First-principles data

At the r2SCAN meta-GGA level, cubic SrTiO3 (Pm-3m) with Sn/(Sn+Ti) = 6.25% (1.0×10²¹ cm⁻³) (periodic array of neutral dopants, at the undoped r2SCAN lattice, site symmetry m-3m) (remark: not checked against measurements; forms that distort the whole host were lower) shows an average bond length around Sn of 2.012 Å, an off-centre displacement of tin of 0.00 Å and a mean NN distance d_NN of the replaced atom (undoped host) of 1.953 Å.
At the r2SCAN meta-GGA level, bulk GaP (F-43m) in which 3.12% of the gallium sites are occupied by tin (impurity density 7.7×10²⁰ cm⁻³) (ordered array of charge-neutral dopants, undoped r2SCAN cell parameters, dopant point group -43m) (remark: not checked against measurements) shows an average bond length around Sn of 2.500 Å, an off-centre displacement of tin of 0.00 Å and a mean NN distance d_NN of the replaced atom (undoped host) of 2.361 Å.